DFT results

[HSE06 hybrid DFT] Cs₃BAs₂ in #15: calculated Eg = 2.2 eV; vs measured: Cs3BAs2 (monoclinic): band gap 1.8 eV (single crystal)
[HSE06 hybrid DFT] FrAt (francium astatide) in #221, (110) surface plane, thickness t = 9.9 Å: calculated Eg = 3.2 eV
[HSE06 hybrid DFT] HfSnSe₄, 2D slab: calculated Eg = 0.4 eV
[AM05] Ba₂Pt₃ in #64, (110) surface plane, thickness t = 9.7 Å: calculated Eg = 0.0 eV
[DFT-LDA] CsCo₂S₂ in #139, (100) surface plane, thickness t = 7.4 Å: calculated Eg = 0.0 eV
[HISS] HfTi₂SiC₄ in #156, (112̄0) surface plane, thickness t = 8.4 Å: calculated Eg = 1.7 eV
[HSE06 hybrid DFT] BaMgPH in #129: calculated Eg = 2.2 eV
[DFT (PBEsol)] WMo4Al in P-1: calculated Eg = 0.0 eV